{"compound": "Ru2WV3", "space_group": "P4/mmm", "method": "r2SCAN meta-GGA", "bulk modulus [GPa]": 262}
{"compound": "SnCu2Te2", "space_group": "C2/c", "method": "r2SCAN+rVV10", "nearest neighbours (Cu–Cu) [Å]": 2.49, "nearest neighbours (Cu–Te) [Å]": 2.56, "nearest neighbours (Cu–Sn) [Å]": 2.86}
{"compound": "Ga3Au2Mg3", "space_group": "Cmcm", "method": "r2SCAN meta-GGA", "colour CIELAB (L*)": 83, "colour CIELAB (a*)": 4, "colour CIELAB (b*)": -2, "colour CIELAB (C*)": 4}
{"compound": "CaN2H14B2", "space_group": "Pbcn", "method": "r2SCAN+rVV10", "hole density of states mass [m_e]": 3.1, "effective density of valence states at 300 K [per cm³]": 1.4e+20, "distance to the next valence band [eV]": 0.05}
{"compound": "Pd6Au5Sb", "space_group": "Immm", "method": "r2SCAN meta-GGA", "mean Bader charge (Pd) [e]": -0.02, "mean Bader charge (Au) [e]": -0.14, "mean Bader charge (Sb) [e]": 0.79}
{"compound": "CuCa2N2", "space_group": "I4/mmm", "method": "HSE06 hybrid DFT", "sizes of the largest moments within atomic spheres (N) [μB]": 0.31, "sizes of the largest moments within atomic spheres (Cu) [μB]": 0.25}
{"compound": "EuBaI2Br2", "space_group": "P2/c", "method": "r2SCAN+rVV10", "distance to the next valence band of its spin [eV]": 0.00, "distance to the valence top of the other spin [eV]": 2.17}
{"compound": "ScY3O", "space_group": "Pm-3m", "method": "r2SCAN meta-GGA", "volume [Å³ per atom]": 23.5}
{"compound": "Sr2Pt3In5", "space_group": "Cmc21", "method": "r2SCAN meta-GGA", "elastic constant (C11) [GPa]": 117, "elastic constant (C12) [GPa]": 67.5, "elastic constant (C13) [GPa]": 63.8, "elastic constant (C22) [GPa]": 118, "elastic constant (C23) [GPa]": 55.2, "elastic constant (C33) [GPa]": 95.2}
{"compound": "1T-PtS2", "method": "r2SCAN+rVV10", "distance to the next valence band [eV]": 0.92}
{"compound": "CaSc2Se3", "space_group": "Immm", "method": "r2SCAN meta-GGA", "formation energy [eV per atom]": -1.93}
{"compound": "BeRbF3", "space_group": "P212121", "method": "r2SCAN meta-GGA", "distance to the next valence band [eV]": 0.00}